Calculated properties

According to r2SCAN meta-GGA, a regular Si-O bond near the interface of nitrided SiO2 on Si0.75Ge0.25(110) strained to Si (0.0 Å into the amorphous SiO2 from interface 1, total charge 0, reaction: among the atoms of Si-O + H2, a step that breaks H-H and forms Si-H and O-H) (remark: one path at one site in one model; a more direct path may be much lower; only H's modes are counted; not checked against measurements) has a zero-point correction to the forward barrier (with hydrogen) of -0.025 eV, a zero-point correction to the forward barrier (with deuterium) of -0.018 eV, a zero-point correction to the reverse barrier (with hydrogen) of -0.139 eV, a zero-point correction to the reverse barrier (with deuterium) of -0.099 eV, a zero-point correction to the reaction energy (with hydrogen) of 0.114 eV and a zero-point correction to the reaction energy (with deuterium) of 0.081 eV.
At the r2SCAN meta-GGA level, a Ga dangling-bond centre with two As and one O neighbours near the interface of Al$_2$O$_3$ and cation-terminated In$_{0.5}$Ga$_{0.5}$As(001) (0.5 Å into the In0.5Ga0.5As from interface 1, the upper cation-terminated (001) face of In0.5Ga0.5As against Al2O3, total charge 0, reaction: among the atoms of Ga-H + HCl, a step that breaks Cl-H and forms In-Cl, Al-O and H-H) (remark: one path at one site in one model; a more direct path may be much lower; the H2 is bound to the site; the start is hardly a minimum; the products have a lower arrangement; only H's modes are counted, with one too many at the saddle; not checked against measurements) shows a zero-point correction to the forward barrier (with hydrogen) of 0.002 eV, a zero-point correction to the forward barrier (with deuterium) of 0.001 eV, a zero-point correction to the reverse barrier (with hydrogen) of -0.036 eV, a zero-point correction to the reverse barrier (with deuterium) of -0.025 eV, a zero-point correction to the reaction energy (with hydrogen) of 0.038 eV and a zero-point correction to the reaction energy (with deuterium) of 0.027 eV.
According to r2SCAN meta-GGA, a Si dangling bond (backed by three Si) near the interface of HfO2 on Si(001) (0.6 Å into the Si from interface 1, the upper (001) face of Si against HfO2, total charge -1, reaction: Si-H → H in one of that atom's back bonds) (remark: one path at one site in one model; a carrier stays in the bands, so the reacting atoms have another charge; only H's modes are counted; the same calculation in HSE06 missed its lab check) has a zero-point correction to the forward barrier (with hydrogen) of -0.053 eV, a zero-point correction to the forward barrier (with deuterium) of -0.037 eV, a zero-point correction to the reverse barrier (with hydrogen) of -0.016 eV, a zero-point correction to the reverse barrier (with deuterium) of -0.011 eV, a zero-point correction to the reaction energy (with hydrogen) of -0.037 eV and a zero-point correction to the reaction energy (with deuterium) of -0.026 eV.
According to r2SCAN meta-GGA, V_O defect in the interface region of GeO$_2$ on Ge(001) (2.1 Å into the amorphous GeO2 from interface 1, total charge 0, reaction: Ge-Ge + H2O → Ge-OH + H-Ge) (remark: one path at one site in one model; r2SCAN's zero-point terms may not suit the hybrids; only H's modes are counted, with one too many at the saddle; not checked against measurements) has a zero-point correction to the forward barrier (with hydrogen) of -0.048 eV, a zero-point correction to the forward barrier (with deuterium) of -0.034 eV, a zero-point correction to the reverse barrier (with hydrogen) of 0.050 eV, a zero-point correction to the reverse barrier (with deuterium) of 0.035 eV, a zero-point correction to the reaction energy (with hydrogen) of -0.098 eV and a zero-point correction to the reaction energy (with deuterium) of -0.070 eV.